DFT results

Cu diffusion in bulk fcc Au by DFT (PBEsol) (remark: the same calculation in r2SCAN missed its lab check) -> migration barrier of the pair of substitutional Cu and a vacancy on Au sites 0.64 eV